Q: What does DFT-r2SCAN give for F_i-H_i in bixbyite In2O3 (minimum-energy configuration at every charge state) (remark: not checked against measurements)?
A: The relaxation volume (charge 0) is 9.8 Å³, the slope of the formation energy with tensile biaxial strain in the (001) plane (charge 0, minimum over orientations) is -124 meV/%, the slope of the formation energy with tensile biaxial strain in the (001) plane (charge 0, maximum over orientations) is -89 meV/%, the slope of the formation energy with tensile strain under uniaxial stress along [110] (charge 0, minimum over orientations) is -81 meV/% and the slope of the formation energy with tensile strain under uniaxial stress along [110] (charge 0, maximum over orientations) is 1 meV/%.

Task: estimate the DFT-r2SCAN result for N on O's site in rutile SnO2 (P42/mnm) (in its lowest form at each charge) (remark: not checked against measurements).
Answer: relaxation volume (charge -1, Fermi level at the valence band top) 3.6 Å³, relaxation volume (charge -1, Fermi level at the conduction band bottom) -4.9 Å³, slope of the formation energy with tensile biaxial strain in the (001) plane (charge -1, Fermi level at the valence band top) -56 meV/% and slope of the formation energy with tensile strain under uniaxial stress along [100] (charge -1, Fermi level at the valence band top) -11 meV/%

Q: What does DFT-HSE06 give for B on Si's site next to a vacancy of Si in zinc-blende SiGe (F-43m) (an ordered alloy, in its lowest form at each charge) (remark: the spin is unsure; the pair may not be bound; not checked against measurements)?
A: The relaxation volume (charge -2, Fermi level at the valence band top) is -27.3 Å³, the relaxation volume (charge -2, Fermi level at the conduction band bottom) is -21.7 Å³, the slope of the formation energy with tensile biaxial strain in the (001) plane (charge -2, Fermi level at the valence band top, minimum over orientations) is 142 meV/%, the slope of the formation energy with tensile biaxial strain in the (001) plane (charge -2, Fermi level at the valence band top, maximum over orientations) is 210 meV/%, the slope of the formation energy with tensile strain under uniaxial stress along [110] (charge -2, Fermi level at the valence band top, minimum over orientations) is 43 meV/% and the slope of the formation energy with tensile strain under uniaxial stress along [110] (charge -2, Fermi level at the valence band top, maximum over orientations) is 109 meV/%.

Q: What does DFT-r2SCAN give for O_P-Si_Ga in GaP (minimum-energy configuration at every charge state) (remark: not checked against measurements)?
A: The relaxation volume (charge 0) is -16.8 Å³, the slope of the formation energy with tensile biaxial strain in the (001) plane (charge 0, minimum over orientations) is 17 meV/%, the slope of the formation energy with tensile biaxial strain in the (001) plane (charge 0, maximum over orientations) is 284 meV/%, the slope of the formation energy with tensile strain under uniaxial stress along [110] (charge 0, minimum over orientations) is -12 meV/% and the slope of the formation energy with tensile strain under uniaxial stress along [110] (charge 0, maximum over orientations) is 161 meV/%.

Task: estimate the DFT-HSE06 result for H_i-N_i in AlN (minimum-energy configuration at every charge state) (remark: not checked against measurements).
Answer: relaxation volume (charge +1, Fermi level at the valence band top) 12.9 Å³, relaxation volume (charge +1, Fermi level at the conduction band bottom) 19.9 Å³, slope of the formation energy with tensile biaxial strain in the (001) plane (charge +1, Fermi level at the valence band top) -165 meV/%, slope of the formation energy with tensile strain under uniaxial stress along [100] (charge +1, Fermi level at the valence band top, minimum over orientations) -94 meV/% and slope of the formation energy with tensile strain under uniaxial stress along [100] (charge +1, Fermi level at the valence band top, maximum over orientations) -2 meV/%

Task: estimate the DFT-PBEsol result for interstitial N in Nb (Im-3m) (in the lowest form on its migration path) (remark: this method missed its lab check).
Answer: relaxation volume 7.7 Å³

Q: What does DFT-r2SCAN give for Ti on Ru's site in B2 RuAl (Pm-3m) (remark: not checked against measurements)?
A: The relaxation volume is 5.0 Å³, the slope of the formation energy with tensile biaxial strain in the (001) plane is -74 meV/% and the slope of the formation energy with tensile strain under uniaxial stress along [100] is -25 meV/%.

Task: estimate the DFT-r2SCAN result for off-center Cl_Mo in Al8Mo3 (C2/m, no. 12) (Mo at 4i, cell angle β = 101°).
Answer: relaxation volume (220-site supercell) 9.9 Å³, distance from the defect atom to the nearest Al atom 2.39 Å and displacement of the Cl defect atom from the center of its site 1.09 Å

Q: What does DFT-PBEsol give for F_i in Cu (in the lowest-energy configuration along its migration path) (remark: this method missed its lab check)?
A: The relaxation volume is 15.7 Å³.

Task: estimate the DD-r2SCAN result for interstitial N next to interstitial O in 4H-SiC (P63mc) (in its lowest form at each charge) (remark: not checked against measurements).
Answer: relaxation volume (charge +2, Fermi level at the valence band top) 17.0 Å³, relaxation volume (charge +2, Fermi level at the conduction band bottom) 18.0 Å³, slope of the formation energy with tensile biaxial strain in the (001) plane (charge +2, Fermi level at the valence band top) -307 meV/%, slope of the formation energy with tensile strain under uniaxial stress along [100] (charge +2, Fermi level at the valence band top, minimum over orientations) -162 meV/% and slope of the formation energy with tensile strain under uniaxial stress along [100] (charge +2, Fermi level at the valence band top, maximum over orientations) -44 meV/%

Q: What does DFT-r2SCAN give for B_Hf in monoclinic HfO2 (P2_1/c, no. 14) (minimum-energy configuration at every charge state) (remark: not checked against measurements)?
A: The relaxation volume (charge 0) is 2.3 Å³.

Task: estimate the DFT-PBEsol result for Cd_Ti in hexagonal close-packed Ti (remark: this method missed its lab check).
Answer: relaxation volume 2.5 Å³, slope of the formation energy with tensile biaxial strain in the (001) plane 7 meV/% and slope of the formation energy with tensile strain under uniaxial stress along [100] 2 meV/%

Task: estimate the DFT-HSE06 result for interstitial F in C (Fd-3m) (in the lowest form on its migration path) (remark: the same calculation in r2SCAN missed its lab check).
Answer: relaxation volume (charge +1, Fermi level at the valence band top) 10.1 Å³ and relaxation volume (charge +1, Fermi level at the conduction band bottom) 11.0 Å³

Q: What does DFT-r2SCAN give for Re_Si in α-quartz SiO2 (P3_221, no. 154) (minimum-energy configuration at every charge state) (remark: not checked against measurements)?
A: The relaxation volume (charge +1, Fermi level at the valence band top) is 6.0 Å³ and the relaxation volume (charge +1, Fermi level at the conduction band bottom) is 20.9 Å³.

Task: estimate the DD-r2SCAN result for interstitial Ir in diamond cubic Si (Fd-3m) (in its lowest form at each charge).
Answer: relaxation volume (charge 0) 11.9 Å³, slope of the formation energy with tensile biaxial strain in the (001) plane (charge 0, minimum over orientations) -106 meV/%, slope of the formation energy with tensile biaxial strain in the (001) plane (charge 0, maximum over orientations) -65 meV/%, slope of the formation energy with tensile strain under uniaxial stress along [110] (charge 0, minimum over orientations) -66 meV/% and slope of the formation energy with tensile strain under uniaxial stress along [110] (charge 0, maximum over orientations) -14 meV/%

Q: What does DFT-r2SCAN give for O_i in RhAl (Pm-3m, no. 221) (lowest-energy site, O coordinated by 2 Al) (remark: rough, from a coarse k-mesh)?
A: The relaxation volume is 12.5 Å³.

Task: estimate the DFT-r2SCAN result for off-center N_Si in ScSi (Cmcm, no. 63).
Answer: relaxation volume (192-site supercell) -3.1 Å³, distance from the defect atom to the nearest Sc atom 2.02 Å, displacement of the N defect atom from the center of its site 0.88 Å and Bader charge of the N defect atom -1.82 e

Task: estimate the DFT-PBEsol result for interstitial Cl in anatase TiO2 (I41/amd) (in the lowest form on its migration path) (remark: a rival form or path lies close; not checked against measurements).
Answer: relaxation volume (charge -1, Fermi level at the valence band top) 15.5 Å³ and relaxation volume (charge -1, Fermi level at the conduction band bottom) 16.7 Å³

Q: What does DFT-r2SCAN give for V_Si in Pt2Si (I4/mmm, no. 139)?
A: The relaxation volume (96-site supercell) is -9.4 Å³.

Q: What does DFT-HSE06 give for C on O's site next to Cl on O's site in beta-Ga2O3 (C2/m) (in its lowest form at each charge) (remark: not checked against measurements)?
A: The relaxation volume (charge -1, Fermi level at the valence band top) is 20.2 Å³, the relaxation volume (charge -1, Fermi level at the conduction band bottom) is 12.8 Å³, the slope of the formation energy with tensile biaxial strain in the (001) plane (charge -1, Fermi level at the valence band top) is -300 meV/% and the slope of the formation energy with tensile strain under uniaxial stress along [100] (charge -1, Fermi level at the valence band top) is -82 meV/%.

Q: What does DFT-HSE06 give for H_i-H_i in sapphire (Al2O3) (minimum-energy configuration at every charge state) (remark: not checked against measurements)?
A: The relaxation volume (charge +2, Fermi level at the valence band top) is 8.2 Å³, the relaxation volume (charge +2, Fermi level at the conduction band bottom) is 24.7 Å³, the slope of the formation energy with tensile biaxial strain in the (001) plane (charge +2, Fermi level at the valence band top) is 33 meV/%, the slope of the formation energy with tensile strain under uniaxial stress along [100] (charge +2, Fermi level at the valence band top, minimum over orientations) is -6 meV/% and the slope of the formation energy with tensile strain under uniaxial stress along [100] (charge +2, Fermi level at the valence band top, maximum over orientations) is 21 meV/%.

Q: What does DD-r2SCAN give for V_Cu-V_Cu in Cu2O (Pn-3m, no. 224) (minimum-energy configuration at every charge state) (remark: not checked against measurements)?
A: The relaxation volume (charge 0) is -18.1 Å³.

Task: estimate the DD-r2SCAN result for B on Ga's site next to O on As's site in zinc-blende GaAs (F-43m) (in its lowest form at each charge).
Answer: relaxation volume (charge +1, Fermi level at the valence band top) -6.6 Å³, relaxation volume (charge +1, Fermi level at the conduction band bottom) 11.6 Å³, slope of the formation energy with tensile biaxial strain in the (001) plane (charge +1, Fermi level at the valence band top, minimum over orientations) -4 meV/%, slope of the formation energy with tensile biaxial strain in the (001) plane (charge +1, Fermi level at the valence band top, maximum over orientations) 113 meV/%, slope of the formation energy with tensile strain under uniaxial stress along [110] (charge +1, Fermi level at the valence band top, minimum over orientations) -22 meV/% and slope of the formation energy with tensile strain under uniaxial stress along [110] (charge +1, Fermi level at the valence band top, maximum over orientations) 66 meV/%

Q: What does DFT-r2SCAN give for Au_Al in AuAl (P2_1/m, no. 11) (site symmetry m, multiplicity 2, lowest of such forms found, monoclinic angle β = 92°)?
A: The relaxation volume (96-site supercell) is 3.2 Å³ and the Bader charge of the antisite Au atom is -0.49 e.

Q: What does DFT-r2SCAN give for boron interstitial migration in Al (Fm-3m, no. 225) (highest saddle point along the three-dimensional migration path, B with 6 Al in its first coordination shell) (remark: rough, from a coarse k-mesh)?
A: The relaxation volume is 12.3 Å³.

Q: What does DD-r2SCAN give for a vacancy of O next to interstitial H in cubic Sc2O3 (Ia-3) (in its lowest form at each charge) (remark: not checked against measurements)?
A: The relaxation volume (charge -1, Fermi level at the valence band top) is 2.8 Å³, the relaxation volume (charge -1, Fermi level at the conduction band bottom) is 1.5 Å³, the slope of the formation energy with tensile biaxial strain in the (001) plane (charge -1, Fermi level at the valence band top, minimum over orientations) is -63 meV/%, the slope of the formation energy with tensile biaxial strain in the (001) plane (charge -1, Fermi level at the valence band top, maximum over orientations) is -12 meV/%, the slope of the formation energy with tensile strain under uniaxial stress along [110] (charge -1, Fermi level at the valence band top, minimum over orientations) is -38 meV/% and the slope of the formation energy with tensile strain under uniaxial stress along [110] (charge -1, Fermi level at the valence band top, maximum over orientations) is -2 meV/%.

Q: What does HSEsol give for Al_Si in Si2N2O (Cmc2_1, no. 36) (minimum-energy configuration at every charge state) (remark: not checked against measurements)?
A: The relaxation volume (charge +1, Fermi level at the valence band top) is 4.4 Å³ and the relaxation volume (charge +1, Fermi level at the conduction band bottom) is 13.9 Å³.

Q: What does DFT-r2SCAN give for S_Ag in Ag (Fm-3m, no. 225)?
A: The relaxation volume (216-site supercell) is 1.8 Å³, the distance from the defect atom to the nearest Ag atom is 2.92 Å and the Bader charge of the S defect atom is -0.69 e.

Task: estimate the DFT-r2SCAN result for S_Si in FeSi-type CoSi (remark: not checked against measurements).
Answer: relaxation volume 0.9 Å³, slope of the formation energy with tensile biaxial strain in the (001) plane -17 meV/% and slope of the formation energy with tensile strain under uniaxial stress along [100] -6 meV/%

Task: estimate the DFT-r2SCAN result for N_i in Al2Ti (Cmmm, no. 65) (in the setting with a < b).
Answer: relaxation volume (216-site supercell) 3.4 Å³, distance from the defect atom to the nearest Al atom 1.99 Å and Bader charge of the N defect atom -2.47 e

Task: estimate the DFT-PBEsol result for Ru_Ti in B1 TiC (remark: not checked against measurements).
Answer: relaxation volume -1.3 Å³, slope of the formation energy with tensile biaxial strain in the (001) plane 34 meV/% and slope of the formation energy with tensile strain under uniaxial stress along [100] 14 meV/%

Task: estimate the DFT-PBEsol result for Pd_Ir-V_Ir in Ir (in the lowest-energy configuration along its migration path) (remark: this method missed its lab check).
Answer: relaxation volume -4.8 Å³